DFT results

formula & symmetry & functional & average Sc-site bond length (8 nearest neighbors) [angstrom] \\
\hline
ScNbO4 & C2/c & PBEsol & 2.222 \\
NbS4Sc & P2/c, #13 & HSE06 & 2.746 \\